Simulation summary

When free-standing monolayer PdSe2 (pentagonal) is calculated with r2SCAN+rVV10 + spin-orbit coupling (remark: such values missed their lab check), the E_VBM vs. vacuum is -5.61 eV.

We ran ωB97M-V//ωB97X-D3(BJ) on the gas-phase dissociation Se(OH)(OEt)⁺ → Se(OH)⁺ + OEt (remark: not checked against measurements; a structure keeps a stray imaginary mode) and found that its dissociation energy D_0 is 3.16 eV.

We ran TASK on oxygen vacancy (V_O) close to the interface between amorphous Al2O3 and amorphous In3GaZn2O8 (6.7 Å into the a-In3GaZn2O8 from interface 2) (remark: one site in one model; shallow levels aren't counted; the defect moves or rebonds away from this site; a lower structure may be missing) and found that its stable defect charge at EF − EV = 0, with EV that of a-In3GaZn2O8 is 2 e and its equilibrium charge state at EF = EC in a-In3GaZn2O8 is 0.00 e.

When the gas-phase reaction HCl + Si(NH2)3 → H + SiCl(NH2)3 (second reactant: a molecular model of a K centre, which is a threefold Si with an unpaired electron; surface modeled: silicon nitride) is calculated with ωB97M-V//ωB97X-D3(BJ), the Eckart transmission coefficient for the highest-energy transition state at 100 °C is 1.1, the Eckart transmission coefficient for the highest-energy transition state at 200 °C is 1.1, the Eckart transmission coefficient for the highest-energy transition state at 300 °C is 1 and the Eckart transmission coefficient for the highest-energy transition state at 400 °C is 1.

When the reactant complex of the gas-phase ligand exchange NbF5 + Al(C2H5)3 → Nb(C2H5)F4 + Al(C2H5)2F (singlet) is calculated with PW6B95-D3(BJ)//ωB97X-D3(BJ) (remark: not checked against measurements), the H_rel (298 K, separated reactants as zero) is -43.5 kJ/mol.

We ran r2SCAN+rVV10 on the reaction O-H* + GeH4 → O-GeH3* + H2 on amorphous Si2N2O with 1.7 NH2, 3.4 OH and 3.4 NH per nm² (1.18 nm² cell) (remark: this method missed its lab check on barriers; its edge-sharing tetrahedra may be unusually reactive; one patch of a glass that a learned potential made; the slab has a lower form) and found that its ETS − EIS, with the adsorbed state as initial state (IS) is 1.65 eV and its ETS relative to the separated reactants is 1.36 eV.

When a C atom (in CH3; bonded to 3 H, and to Si of the surface) of reacted ZnMe2 (split into CH3Zn (on Ni and Si) and CH3 (on Si)) on bare NiSi (010) substrate (Pnma axes, b < a, c) (0.89 nm⁻² coverage) is calculated with RPBE ΔSCF on r2SCAN+rVV10 geometries (remark: not checked against measurements; the thin slab distorts; the surface is metastable, as it has a lower form; other products may be lower), the core-level C 1s binding-energy shift (relative to C bonded to 3 H and Zn in gaseous ZnMe2, after adding the adsorbate-free surface's work function) is -1.45 eV.

We ran r²SCAN on ψ-In2Au3 (after r2SCAN structural relaxation) (remark: the lattice has imaginary phonons at 295 K in one or more functionals) and found that its ρ₀λ product along a (constant mean free path approximation) is 11.9 ×10⁻¹⁶ Ω m², its product of bulk resistivity and electron mean free path for current along c, with constant mean free path is 15.2 ×10⁻¹⁶ Ω m² and its constant-mean-free-path ρλ (harmonic mean over the three principal axes) is 12.9 ×10⁻¹⁶ Ω m².

When AlHCl2 on Al-terminated θ-CuAl2(001) is calculated with detailed balance with unit sticking on r2SCAN+rVV10//rev-vdW-DF2 (remark: the same calculation in rev-vdW-DF2 missed its lab check on binding energies), the lg(k_des/s⁻¹) at T = 200 °C is -2.7, the lg(k_des/s⁻¹) at T = 300 °C is 0.6 and the lg(k_des/s⁻¹) at T = 400 °C is 3.0.

When the gas-phase dissociative electron attachment e⁻ + HfF(OH)3 → Hf(OH)3 + F⁻ is calculated with ωB97M-V//ωB97X-D3(BJ) (remark: not checked against measurements), the minimum energy thermochemically required for the reaction at 0 K is 3.61 eV.

We ran HSE06 on r2SCAN geometries on a Zn atom (bonded to 4 O at 1.89 to 2.04 Å) in underdense amorphous InGaZnO4 of density 4.75 g/cm³ (non-defective cell, melt-quench realization 5) (remark: such values missed their lab check; a learned potential made the glass) and found that its QCC C_Q for Zn-67 is 21.2 MHz.

When the point defect Ta_{Cd} in wurtzite CdS is calculated with HSE (remark: spin-orbit coupling matters here, and is left out; less sure for a partly filled d or f shell), the trap level Et − Ev (3+/2+) is 0.97 eV, the trap depth Ec − Et (3+/2+) is 1.25 eV, the trap level Et − Ev (2+/+) is 1.47 eV and the trap depth Ec − Et (2+/+) is 0.75 eV.

When AlHF2* → AlF2* + H* on Ru(0001) is calculated with rev-vdW-DF2 (remark: this method puts whole depositions too far uphill), the reaction energy for separately adsorbed reactants and products is -0.01 eV.

When the gas-phase reaction TaCl4(NEtMe) → TaCl4 + NEtMe is calculated with CCSD(T)//PBE0-D3(BJ) (remark: not checked against measurements), the bond strength as the dissociation enthalpy at T = 298 K is 320.4 kJ/mol.

When CCHCHCHC adsorbed on the Al/Sc termination of Al3Sc(111) is calculated with r2SCAN+rVV10//rev-vdW-DF2 (remark: the same calculation in rev-vdW-DF2 missed its lab check), the formation energy (reference species: CH4(g), H2(g)) is 6.81 eV.

When the reaction [CH3S]* + HfCl4 → Cl* + [CH3S]HfCl3 at a full inhibitor layer of methanethiol (bound by MeSH → CH3S* + ½ H2; 8.1 per nm²), less one molecule per cell, on bare W(110) (1.48 nm² cell, gas at 10 Pa) is calculated with transition-state theory on rev-vdW-DF2//r2SCAN+rVV10 (remark: not checked against measurements; a lower path may exist; the reference layer relaxed to a lower form; with estimated vibrations), the Arrhenius activation energy for reaction from the adsorbed state (250 °C) is 1.28 eV, the log10[k(250 °C)/s⁻¹] for the adsorbed precursor state reacting is -1.1 and the log10 of the reactive sticking coefficient at 250 °C is -15.2.

We ran HSEsol on the Mg_{Al}–H_{i} complex in θ-Al2O3 (C2/m, no. 12) (most stable geometry for each charge state) (remark: the supercell may bias an open shell's anisotropy; not checked against measurements) and found that its lowest principal value of the defect elastic dipole, q = +1, Fermi energy at the valence-band maximum (expansion positive) is 2.3 eV, its elastic dipole P_mid (intermediate eigenvalue, positive for outward expansion of the crystal), charge +1, EF = VBM is 11.2 eV and its most positive principal value of the elastic dipole tensor for charge state +1, Fermi level pinned at the VBM (positive for an expansive defect) is 14.8 eV.

We ran rev-vdW-DF2//r2SCAN+rVV10 on an inhibitor layer of butanethiol (bound by BuSH → C4H9S* + ½ H2) on Mo(110) + (2×1)-O(3-fold hollow) at θ = 1/2 (1.82 nm² surface unit cell) (remark: r2SCAN+rVV10 missed its lab check on layers' densities and losses) and found that its full-layer coverage, until sites run out or further molecules gain over 1.3 eV less than the first is 5.0 molecules per nm².

We ran r2SCAN+rVV10 on rescaled PBEsol geometries on the B step edge (close-packed, triangular microfacet) on the (111) face of cubic Rh (Fm-3m, no. 225) (no reconstruction, monolayer-high, from the (775) vicinal surface with 14.6 Å wide terraces) (remark: run without spin, though a magnetic state lies lower; such dipoles came out smaller than the few measured ones) and found that its step-edge dipole p_step per unit cell along the step (positive if the work function drops) is 0.199 D.

When the V_Ta–C complex in hexagonal TaN (P-6m2, no. 187) (C next to 1 N, host N displaced off the lattice sites, including the vacancy's formation, C taken from CH4 with release of H2, removed Ta referred to the pure element) is calculated with PBEsol on rescaled r2SCAN geometries (remark: not checked against measurements), the solution energy without ZPE correction is 7.91 eV and the solution energy including r2SCAN zero-point energy is 7.40 eV.

When an O atom (neighbours Ga at 1.82 Å (which has 3 O), In at 2.10 Å (6 O), In at 2.28 Å (5 O); 3.13 Å from the defect) at an O vacancy (charge +1; the missing O was bonded to 2 In and 1 Ga; nearest metals Ga at 1.6 Å, In at 2.5 Å, In at 2.6 Å, Zn at 2.9 Å and Ga at 2.9 Å) in amorphous In-Ga-Zn oxide (In:Ga:Zn = 2:3:1) is calculated with HSE06 on r2SCAN geometries (remark: a learned potential made the glass; this form is never the stable one in HSE06), the atomic s spin population ρs in the PAW sphere is 0.007 electrons and the p-projected spin density integrated over the atomic PAW sphere is 0.064 electrons.

When the point defect V_{Ge} in diamond-cubic Ge (Fd-3m, no. 227) (at the measured lattice, charge -1, spin 1/2, about Cs symmetry, nucleus: Ge with 4 Ge at 2.45 to 2.47 Å, 4.2 Å from the atom with the most spin, mean of 2 alike) is calculated with HSE (remark: probably depends on the cell's size; sensitive to the k-mesh; rough, as it's sensitive to the k-mesh; the isotropic part lacks core polarization), the a_iso(⁷³Ge) is -6.86 MHz and the anisotropic ⁷³Ge hyperfine coupling constant b (A∥ = a + 2b) is -2.34 MHz.

When the point defect F_{i} in c-BN (ground-state configuration along the migration path) is calculated with r²SCAN (remark: depends on the cell's size; not checked against measurements), the principal value of the isotropic elastic dipole tensor, P, for q = -1 and EF = E_VBM (positive = expansive) is 29.1 eV.

We ran ωB97M-V//ωB97X-D3(BJ) on gaseous TiCl3(OEt) (name: trichloro(ethoxo)titanium) (remark: the ion is at best metastable) and found that its energy change on structural relaxation of the cation after vertical ionization is -0.68 eV.

We ran r²SCAN on a Ga atom (bonded to 5 O; 3.70 Å from the defect) at an O vacancy holding two H (charge 0; as two H on metals; the missing O was bonded to 1 Ga and 3 Zn; nearest metals Ga at 1.8 Å, Zn at 2.0 Å, Zn at 2.2 Å, Zn at 2.2 Å and Ga at 3.0 Å) in amorphous 1:3:2 indium-gallium-zinc oxide (remark: not checked against measurements; a learned potential made the glass; with the core hole its sign may differ) and found that its initial-state gallium 1s core-electron binding energy minus its mean value in the film without defects is 0.18 eV and its defect-induced initial-state shift in the Ga 1s binding energy of the same atom is 0.26 eV.

When the point defect Mg_{Si} in diamond cubic Si (most stable geometry for each charge state) is calculated with HSE, the ε(-1/-2) − E_VBM at ΔV/V = -1.5% (hydrostatic) is 0.782 eV, the ε(-1/-2) − E_VBM at ΔV/V = +1.5% (hydrostatic) is 0.789 eV, the charge transition level ε(-1/-2) relative to the VBM at -2% biaxial strain in the (001) plane, most favorable defect orientation is 0.732 eV, the charge transition level ε(-1/-2) relative to the VBM at +2% biaxial strain in the (001) plane, most favorable defect orientation is 0.651 eV, the ε(-1/-2) − E_VBM for the lowest-energy orientation under [110] uniaxial stress at -1% strain is 0.745 eV and the ε(-1/-2) − E_VBM for the lowest-energy orientation under [110] uniaxial stress at +1% strain is 0.771 eV.

When electron-attachment-induced dissociation of gaseous SeS into S⁻ and a neutral selenium atom is calculated with B2GP-PLYP-D3(BJ)//ωB97X-D3(BJ) (remark: not checked against measurements), the minimum energy thermochemically required for the reaction at 0 K is 1.77 eV.

When a vacancy of Zr in HfZrO4 (Pc) (net spin 1 μB at charge -1 and 0 μB at charge -2) is calculated with r²SCAN (remark: from an extrapolated curve; such barriers missed their lab check, and real ones can be far lower), the activation barrier for capture of an electron at charge -1, Marcus model is 0.93 eV.

When Al on N's site in Ta4N3 (I4/mmm) (an ordered alloy, the lowest of the inequivalent sites) is calculated with RPBE on r2SCAN geometries (remark: not checked against measurements), the solution energy of Al relative to bulk Al and N2 is 6.81 eV.

When the aqueous cleavage of the Si-O bond of Si(OH)2-O in the ring Si(OH)2O(SiH2O) (a cluster model of strained SiO2) by HF with H3O⁺ (with 3 extra water molecules treated explicitly, 1 mol L⁻¹ preassembled etchant, via an associative pathway) is calculated with ωB97M-V/C-PCM//B3LYP-D4 (remark: this method missed its lab check; in ωB97M-V/SMD it lies below a neighboring minimum, so is no barrier from that side), the Gibbs free energy of TS2 (Si–O bond cleavage with H transfer) relative to the separated reactants at 25 °C is -17.9 kJ/mol.

When gaseous TiCpMe⁻ (quartet, anion of: (cyclopentadienyl)(methyl)titanium) is calculated with ωB97X-D3(BJ) (remark: a ground state's spin is unsure; more diffuse functions might bind the anion more), the energy of zero-point vibrations is 3.126 eV.

We ran rev-vdW-DF2 on CH3CH2CH2CH2 adsorbed on the Al/Rh termination of RhAl(110) and found that its net Bader charge of the adsorbate is -0.19 e, its ΔWF on adsorption, 1.01 nm² per adsorbate is -0.46 eV and its wavenumber of the stiffest harmonic adsorbate mode is 3007 cm^-1.